Within DFT-r2SCAN, intermetallic V$_{12}$NiSn$_3$ [Pmmm, no. 47] is found to have a zz component of the Ni electric-field-gradient tensor in its principal axis system of -0.95 ×10²¹ V/m², an electric field gradient asymmetry η at the nickel nucleus of 0.75, a size of the Ni NMR quadrupolar coupling C$_Q$ of 3.71 MHz and a frequency of the uppermost Ni NQR line of 2.02 MHz.
Within DFT-r2SCAN, intermetallic Rh$_2$PdPt$_3$ [P4/mmm, no. 123] is found to have a g(E$_F$) of 1.40 per eV per atom.